We ran DFT (r2SCAN) on the (001) face of AgCu8Pt3 (C2/m, #12) (6.4 Å thick film) (remark: doubtful: the cells may differ in a second way, such as a distortion that only some of them made, so their differences needn't come from the stated change) and found that its work function Φ is 5.04 eV. When the (101) face of Ir2V (I4_1/amd, #141) (3.7 Å thick film) is calculated with vdW-DF2, the work function Φ is 5.05 eV. We ran r2SCAN+SOC on the (11-20) surface of Mo2C (R-3m) (10.4 Å film) and found that its work function Φ is 4.01 eV. As measured, Mo2C (phase not stated) has a work function of 4.74 eV. When the (100) face of MoV5 (Cmmm, #65) (8.5 Å thick film) is calculated with r2SCAN-L, the work function Φ is 4.69 eV. We ran DFT (r2SCAN) on the (100) face of AgCuSb (I4/mmm, #139) (8.3 Å thick film) and found that its work function Φ is 4.38 eV. We ran DFT (r2SCAN) on the (10-10) surface of YScN2 (R-3m) (6.7 Å film) (remark: doubtful) and found that its work function Φ is 3.24 eV. We ran HLE17 on the neutral sulfur vacancy (next to 2 Mo and 1 Nb) in a sheet of Mo2NbS10W2 (supercell of 30 atoms) and found that its work function Φ is 6.98 eV. When the (001) face of Fe3MnNi2 (C2/m, #12) (5.2 Å thick film) is calculated with DFT (r2SCAN), the work function Φ is 4.53 eV.